compound	symmetry	system	theory	surface energy σ [J m⁻²]
lutetium scandium oxide Lu₄Sc₁₁O₂₁	P1̄	(112) facet	PBEsol	1.27